Calculated properties

compound & space group & system & theory & surface energy [J m-2] \\
\hline
orthorhombic YFeO3 & Pnma & (001) surface, 5.1 Å film & GGA-PBEsol & 1.17 \\